{"formula": "CH3NC(C)O/Ru(10-11)", "xc": "rev-vdW-DF2", "shortest bond from adsorbate C to surface Ru [Å]": 2.09, "shortest bond from adsorbate N to surface Ru [Å]": 2.11, "C-C bond length within the adsorbate [Å]": 1.50, "C-O bond length within the adsorbate [Å]": 1.21, "C-N bond length within the adsorbate [Å]": 1.47, "longest C-H bond length within the adsorbate [Å]": 1.11}